formula, space group, system, method, remark, result
MnInAl, P42/mmc, -, HSE06 hybrid DFT, not the ground state, DOS near E_F (about ±0.2 eV) 0.420 states/eV per atom; DOS spin polarization near E_F -12.49 %; maximum spin magnetic moment on a single atom 3.969 μB
BaMgN12, F222, -, HISS, -, cell volume per atom 14 Å³ per atom
ScMo5, C2/m, -0.75% biaxial strain in the (001) plane, GGA-PBEsol, without LO-TO splitting, highest-frequency Γ mode without LO–TO splitting 299 1/cm
LuSbO3, R3m, -, rVV10, -, m_h* (harmonic average over directions) 2.129 mₑ
TiAl, Fd-3m, -, AM05, -, DOS near E_F (about ±0.2 eV) 1.165 states/eV per atom; average v_F 2.742 10⁵ m/s; DOS spin polarization near E_F -11.71 %; maximum spin magnetic moment on a single atom 0.927 μB
CsCaCl3, P4/mbm, -, r2SCAN meta-GGA, -, ΔE_f -2.6 eV atom⁻¹
BaCuZn2, R3m, -, r2SCAN meta-GGA, -, electron-phonon resistivity at 300 K 29 μΩ cm
SnGe5P6, Cm, -, HSE06+D3(BJ), -, ΔE_f 0.0 eV atom⁻¹